Relaxed structures from a DFT study of Fe on Hf's site in HfSiO4 (I41/amd)

They can include metastable forms, forms that only their symmetry keeps from distorting, and reference structures, such as a clean host or a free molecule. Many lattices were held, and may come from another functional. Learned potentials proposed many of the starting structures, and made any amorphous part.

A supercell with the defect (1 Fe, 29 Hf, 120 O and 30 Si atoms, net moment 4 μB), relaxed in HSE06:
180
Lattice="9.8718 3.2906 8.9562 3.2906 -9.8718 -8.9562 -3.2906 9.8718 -8.9562" pbc="T T T"
O 0.003 0.444 -16.75
Si 0.001 1.657 -15.666
O 1.22 -1.652 -15.263
O 1.212 1.649 -14.581
Hf 3.289 1.651 -14.178
O 3.278 -0.436 -13.762
O 0 3.713 -13.067
Si 3.321 -1.657 -12.695
Hf -0.003 1.64 -12.677
O 2.066 -4.98 -12.33
O 2.076 1.643 -12.269
O 4.506 1.644 -12.27
O 2.104 -1.706 -11.595
O 4.523 -1.606 -11.609
Si 3.275 -5.014 -11.269
Si 3.291 1.66 -11.194
Hf 0.001 4.934 -11.185
O 0 0.423 -10.78
O 6.586 0.435 -10.784
O -0.004 2.852 -10.771
O 6.583 2.862 -10.783
O 3.144 -3.599 -10.385
O 3.299 -6.104 -10.116
O 3.281 0.447 -10.104
O 3.291 2.865 -10.107
Hf 3.291 -8.193 -9.689
Hf 3.298 -1.577 -9.671
Si -0.009 1.636 -9.695
Si 6.582 1.648 -9.702
Hf 3.296 4.942 -9.705
O 1.209 -1.623 -9.297
O 5.367 -1.637 -9.293
O -1.216 4.937 -9.292
O 1.217 4.935 -9.292
O 5.372 4.938 -9.292
O 5.29 -4.908 -8.605
O 1.207 1.637 -8.615
O 5.364 1.641 -8.623
O 7.794 1.65 -8.618
O -1.205 8.234 -8.619
Si 6.582 -1.643 -8.211
Hf 3.287 1.651 -8.195
Si 0 4.936 -8.218
Si 6.585 4.935 -8.209
Fe 3.277 -5.024 -8
O 3.292 -2.909 -7.881
O 3.288 -7.006 -7.795
O 3.29 -0.46 -7.79
O 3.296 3.722 -7.799
O 3.301 6.15 -7.803
O 6.584 -2.853 -7.129
O 6.579 -0.429 -7.131
O -0.001 3.72 -7.138
O 6.582 3.719 -7.129
O 0.002 6.149 -7.137
O 6.585 6.143 -7.122
Hf 6.547 -4.932 -6.731
Si 3.289 -1.725 -6.749
Hf -0.013 1.638 -6.718
Hf 6.584 1.646 -6.716
Si 3.298 4.938 -6.72
Hf 0.01 8.23 -6.723
O 4.51 -4.95 -6.251
O 2.075 1.644 -6.309
O 4.501 1.642 -6.31
O 8.663 1.652 -6.301
O 2.086 8.23 -6.306
O 4.515 8.224 -6.317
O 2.068 -4.95 -6.249
O 2.079 -1.699 -5.657
O 4.498 -1.696 -5.655
O 8.651 -1.641 -5.639
O 2.08 4.935 -5.648
O 4.507 4.933 -5.635
O 8.661 4.933 -5.623
Hf -0.001 4.928 -5.263
Si 3.291 -4.946 -5.19
Hf 6.572 -1.651 -5.231
Si 3.289 1.639 -5.225
Si 9.88 1.641 -5.224
Hf 6.583 4.938 -5.223
Si 3.305 8.226 -5.23
O 6.586 -6.154 -4.806
O 6.583 -3.72 -4.812
O 0 0.429 -4.813
O 6.575 0.43 -4.814
O -0.003 2.852 -4.827
O 6.579 2.857 -4.812
O 0.022 7.002 -4.815
O 6.579 7.007 -4.806
O 3.286 0.422 -4.151
O 3.29 -3.73 -4.114
O 9.853 -3.722 -4.15
O 9.872 0.426 -4.142
O 9.895 2.846 -4.13
O 3.295 2.854 -4.144
O 3.297 7.012 -4.146
O 3.307 9.441 -4.148
Si 6.583 -4.935 -3.733
Hf 3.289 -1.653 -3.739
Hf 9.853 -1.652 -3.738
Si -0.001 1.645 -3.735
Si 6.576 1.643 -3.732
Hf 3.293 4.933 -3.732
Si 6.584 8.226 -3.733
O 1.21 4.907 -3.356
O 1.216 -1.635 -3.325
O 5.366 -1.641 -3.324
O 7.793 -1.643 -3.319
O 5.359 4.933 -3.316
O 7.79 4.928 -3.311
O 7.792 1.642 -2.651
O 1.211 1.66 -2.653
O 5.372 -4.935 -2.647
O 7.796 -4.931 -2.648
O 5.365 1.646 -2.649
O 5.371 8.227 -2.649
O 7.793 8.227 -2.646
Hf 9.874 -4.932 -2.239
Si 6.578 -1.642 -2.24
Hf 3.285 1.648 -2.237
Hf 9.856 1.632 -2.233
Si 6.572 4.935 -2.235
Hf 3.299 8.227 -2.242
O 3.294 -2.856 -1.822
O 9.906 -2.857 -1.826
O 3.294 -0.428 -1.83
O 9.907 -0.438 -1.824
O 3.252 3.726 -1.823
O 3.24 6.148 -1.829
O 6.584 -2.854 -1.159
O 6.586 -0.429 -1.158
O 6.566 3.722 -1.153
O 6.567 6.15 -1.155
O 6.586 10.318 -1.159
Hf 6.578 8.234 -0.751
Si 3.299 -1.639 -0.746
Si 9.94 -1.649 -0.729
Hf 6.573 1.646 -0.742
Si 3.211 4.939 -0.732
O 11.088 -4.936 -0.335
O 2.076 1.643 -0.334
O 4.5 1.646 -0.333
O 8.656 1.641 -0.339
O 4.501 8.228 -0.341
O 4.514 -1.64 0.336
O 8.695 -1.649 0.328
O 4.453 4.936 0.33
O 8.645 4.927 0.338
O 11.139 -1.642 0.369
Hf 6.606 -1.644 0.742
Si 3.287 1.647 0.749
Si 9.87 1.646 0.745
Hf 6.55 4.938 0.743
Hf 6.585 11.53 0.743
O 6.566 7.017 1.15
O 6.571 9.447 1.149
O 6.586 0.433 1.157
O 6.572 2.858 1.158
O 3.291 0.433 1.832
O 9.867 0.434 1.825
O 3.281 2.858 1.831
O 9.868 2.857 1.829
Hf 9.898 -1.646 2.226
Si 6.58 1.645 2.241
Si 6.57 8.232 2.23
O 5.352 4.934 2.639
O 7.781 4.939 2.646
O 5.367 1.641 3.323
O 7.795 1.649 3.321
O 7.788 8.231 3.301
Hf 9.874 1.637 3.728
Si 6.564 4.935 3.725
O 9.869 -0.431 4.145
O 6.576 3.724 4.811
Hf 6.586 1.646 5.225
O 8.661 1.655 5.637
O 8.659 4.955 6.304
Si 9.876 1.663 6.718
O 9.876 2.878 7.8
